With r2SCAN+rVV10, we obtain for trigonal KNaSO₄(10-10) surface (#156) (remark: perhaps lowered by a distortion) an E_surf of 0.51 J m⁻².

With DFT-r2SCAN, we obtain for tetragonal La-Rh-Sn compound La₂Rh₂Sn(001) surface (#127) an E_surf of 0.78 J m⁻².

With DFT-r2SCAN, we obtain for the (100) facet of orthorhombic Ba₄ZnO (barium zinc oxide) (#63) an E_surf of 0.28 J m⁻².

Calculations on rhombohedral Sc-Zn-Ga compound Sc₄Zn₃Ga(11-20) surface (#166) with DFT-r2SCAN yield an E_surf of 1.44 J m⁻².